First-principles data

GW (G0W0@r²SCAN) run on C2H6Zn (P21/c) finished: calculated smallest direct gap = 6.968 eV
r²SCAN run on Pd5Ag (C2/m, no. 12), +2% biaxial strain in the (001) plane, other dimensions held (remark: doubtful) finished: energy relative to the unstrained cell = 13.58 meV/atom
rev-vdW-DF2 run on CoFe3PdNi3 (Imm2) finished: density of states within about 0.2 eV of the Fermi level = 0.672 states/eV per atom, spin polarisation near the Fermi level = -51.00 %, largest spin moment on one atom = 2.748 μB
r²SCAN run on AgCuAu2Sn2 (Immm), -1% uniaxial strain along [100] finished: longest distance from Cu to its first shell of neighbours = 3.060 Å, mean transverse strain = 0.384 %
PBEsol+D3(BJ) run on InBi (indium monobismuthide) (P4/nmm, no. 129), +4.5% biaxial strain in the (100) plane, other dimensions held (remark: doubtful) finished: mean Fermi velocity = 6.102 10⁵ m/s
r²SCAN run on AuSnSb (P2_13, no. 198), +3% biaxial strain in the (001) plane finished: density of states within about 0.4 eV of the Fermi level = 0.413 states/eV per atom, energy relative to the unstrained cell = 19.60 meV/atom, mean in-plane stress, positive in tension = 3.615 GPa
GGA-PBEsol run on ZnSnN2 (R3m) finished: density = 6.507 g/cm³, mean distance to the nearest neighbour = 2.039 Å, lattice constant a = 3.383 Å, lattice constant c = 16.38 Å, mean distance from the Sn site to its 4 nearest neighbours = 2.092 Å
SevenNet-l3i5 (machine-learned potential) run on Cu6InSn (P-6m2) finished: shear modulus (Hill average) = 21.55 GPa, Young's modulus (Hill average) = 60.69 GPa, elastic constant C11 = 125.8 GPa, elastic constant C12 = 97.44 GPa, elastic constant C13 = 97.50 GPa, elastic constant C33 = 163.2 GPa
rev-vdW-DF2 run on Xe (xenon) (P6_3/mmc, no. 194), at 4 GPa finished: mean electron effective mass = 0.30 m_e
HSE run on Rh4Ir2In2BC (I4/mmm, no. 139) finished: calculated band gap = 0.00 eV
r²SCAN+rVV10 run on W2MoAl7Co (Cm) finished: density of states within about 0.4 eV of the Fermi level = 0.517 states/eV per atom
HSE run on Pb4CdS5 (Immm, no. 71) finished: formation energy = -0.55 eV/atom
GGA-PBEsol run on CrCo7 (P-6m2) (remark: doubtful) finished: elastic constant C44 = 121.4 GPa, Poisson's ratio (Hill average) = 0.261, longitudinal speed of sound in a polycrystal = 6.669 km/s, transverse speed of sound in a polycrystal = 3.793 km/s, elastic Debye temperature = 576.6 K
PET-OMat-S (machine-learned potential) run on MoReGaC (P-3m1) (remark: without LO-TO splitting) finished: highest zone-center phonon frequency = 604 cm-1
HSE06+D3(BJ) run on HfZrMoSe6 (R3, no. 146) finished: calculated band gap = 0.00 eV
HSE06+BSE run on Ba2MgN6C6O6 (R-3, no. 148) finished: binding energy of the lowest direct exciton = 1.751 eV, energy of the lowest bright exciton = 4.179 eV, refractive index at 589 nm with excitons = 1.929
HSE run on K5HCl4 (R-3m, no. 166) finished: calculated smallest direct gap = 5.146 eV
HSE run on NaGaCr2O8 (C2/m) finished: shortest distance from Ga to its first shell of neighbours = 1.969 Å, longest distance from Ga to its first shell of neighbours = 1.975 Å
MACE-MPA-0 (machine-learned potential) run on Sc4RhAu2Ga (R-3m, no. 166) finished: shear modulus (Hill average) = 34.62 GPa, Young's modulus (Hill average) = 91.56 GPa, elastic constant C11 = 137.9 GPa, elastic constant C12 = 65.29 GPa, elastic constant C13 = 52.91 GPa, elastic constant C33 = 155.0 GPa
rVV10 run on C31H19N3 (Cc, no. 9), -1.5% biaxial strain in the (001) plane, other dimensions held finished: mean electron effective mass = 5.79 m_e
r²SCAN run on Ge13C (Imm2, no. 44), on the lattice of Si13C finished: mean distance to the nearest neighbour = 2.234 Å, mean distance from the Ge site to its first shell of neighbours = 2.312 Å
PBEsol+DMFT run on Ti2AlN (P6_3/mmc, no. 194), -1.5% biaxial strain in the (11-20) plane finished: largest lasting moment of a d shell in the paramagnet = 0.067 μB, largest instantaneous moment of a d shell = 1.553 μB, mass enhancement of the quasiparticles = 1.160
GGA-PBEsol run on Mn3FePd4 (P2/m, no. 10), -1% biaxial strain in the (001) plane finished: lattice constant a = 4.454 Å, lattice constant b = 2.816 Å, lattice constant c = 9.043 Å, density = 9.669 g/cm³, mean distance to the nearest neighbour = 2.628 Å, shortest distance from Pd to its first shell of neighbours = 2.622 Å
r²SCAN run on Co5Ge (P-3m1, no. 164), at 5 GPa finished: lattice constant a = 3.965 Å, lattice constant c = 4.872 Å, density = 9.194 g/cm³, mean distance to the nearest neighbour = 2.403 Å, shortest distance from Ge to its first shell of neighbours = 2.424 Å, longest distance from Ge to its first shell of neighbours = 2.436 Å